Computed values

## amorphous indium gallium oxide with an atomic In:Ga ratio of 1:5, O atom (bonded to 3 Ga; 3.22 Å from the defect) at an O vacancy (charge 0; the missing O was bonded to 4 Ga; nearest metals Ga at 1.3 Å, Ga at 1.6 Å, Ga at 2.3 Å, Ga at 2.3 Å and Ga at 3.4 Å)
DFT-r2SCAN results
remark: such values missed their lab check; a learned potential made the glass
C_Q(¹⁷O): 5.88 MHz
electric-field-gradient (EFG) asymmetry η: 0.22

## amorphous In-Zn oxide (In:Zn = 2:1), O atom (bonded to 4 In; 2.57 Å from the defect) at interstitial H (charge -1; as a hydroxyl; nearest metals In at 2.3 Å, Zn at 2.3 Å, In at 2.4 Å, In at 2.5 Å and In at 2.9 Å)
HSE06 on r²SCAN geometries results
remark: such values missed their lab check; a learned potential made the glass; it may ionize in a larger cell; metals trap two of the electrons, and in HSE06 such forms are almost never as stable as charge +1; includes a lasting rearrangement of the glass
C_Q(¹⁷O): 2.07 MHz

## low-density a-InGaZnO4 (ρ = 5.24 g/cm³), O atom (bonded to 1 In and 3 Zn; 3.10 Å from the defect) at interstitial H (charge -1; as H on metal; nearest metals Zn at 1.6 Å, Zn at 1.7 Å, In at 3.3 Å, Zn at 3.4 Å and Zn at 3.4 Å)
LAK on r²SCAN geometries results
remark: such values missed their lab check; a learned potential made the glass; usually not the lowest form at this charge
C_Q(¹⁷O): 2.79 MHz

## amorphous indium gallium oxide with an atomic In:Ga ratio of 3:1, O atom (bonded to 3 In; 3.07 Å from the defect) (the lower in coupling of 2 such) at interstitial H (charge -1; as H on metal; nearest metals In at 1.9 Å, In at 2.0 Å, Ga at 3.0 Å, In at 3.1 Å and In at 3.4 Å)
HSE06 on r²SCAN geometries results
remark: such values missed their lab check; a learned potential made the glass; usually not the lowest form at this charge; includes a lasting rearrangement of the glass
C_Q(¹⁷O): 5.09 MHz

## non-crystalline In–Ga–Zn oxide with [In]:[Ga]:[Zn] = 2:3:1, O atom (bonded to 1 In and 2 Ga; 2.75 Å from the defect) at interstitial H (charge -1; as a hydroxyl; nearest metals Ga at 2.5 Å, Ga at 2.6 Å, Ga at 2.6 Å, In at 2.9 Å and In at 2.9 Å)
HSE06 on r²SCAN geometries results
remark: such values missed their lab check; a learned potential made the glass; it may ionize in a larger cell; metals trap two of the electrons, and in HSE06 such forms are almost never as stable as charge +1
C_Q(¹⁷O): 5.25 MHz

## amorphous Ga2O3 (a-Ga2O3), O atom (bonded to 3 Ga at 1.84 to 2.15 Å), melt-quench model no. 4, without defects
LAK on r²SCAN geometries results
remark: such values missed their lab check; a learned potential made the glass
C_Q(¹⁷O): 3.96 MHz

## amorphous In-Ga-Zn oxide (In:Ga:Zn = 1:3:6), O atom (bonded to 2 Ga and 1 Zn; 2.77 Å from the defect) at an O vacancy (charge +2; the missing O was bonded to 2 Ga and 1 Zn; nearest metals Ga at 1.8 Å, Zn at 2.0 Å, Ga at 2.7 Å, Zn at 3.0 Å and Zn at 3.5 Å)
LAK on r²SCAN geometries results
remark: such values missed their lab check; a learned potential made the glass; includes a lasting rearrangement of the glass
C_Q(¹⁷O): 5.57 MHz

## amorphous In-Ga-Zn oxide (In:Ga:Zn = 2:1:1), O atom (bonded to 2 In, 1 Ga and 2 Zn; to 2 In, 1 Ga and 1 Zn without the defect; 1.79 Å from the defect) at an O vacancy (charge +2; the missing O was bonded to 1 In, 1 Ga and 2 Zn; nearest metals Zn at 1.9 Å, Ga at 2.0 Å, In at 2.0 Å, Zn at 2.7 Å and Zn at 3.7 Å)
DFT-r2SCAN results
remark: such values missed their lab check; a learned potential made the glass; includes a lasting rearrangement of the glass
C_Q(¹⁷O): -3.68 MHz
electric-field-gradient (EFG) asymmetry η: 0.43